Simulation summary

formula	symmetry	theory	result
EuZn5	P6/mmm	r2SCAN meta-GGA	shear modulus 42.7 GPa; Young's modulus 107 GPa; Poisson ratio 0.25; density 7.58 g/cm³; hydrostatic bulk modulus 71.6 GPa; universal anisotropy index 0.32
CoLa3Te	#62	r²SCAN+rVV10	mean Bader basin volume (La) 26.4 Å³; mean Bader basin volume (Co) 26.7 Å³; mean Bader basin volume (Te) 40.5 Å³
Fe4ScP2	#136	r2SCAN meta-GGA	states at the Fermi level 0.62 per eV per atom
CdTlNaCl6	#163	r²SCAN+rVV10 shifted to the HSE06 gap	onset of direct absorption at 1 per μm 3.68 eV; calculated onset above band gap 0.08 eV; onset of direct absorption at 10 per μm 3.89 eV; direct absorption at 589 nm 0.00 per μm; efficiency of an ideal solar cell 0.5 μm thick by direct absorption 0.6 %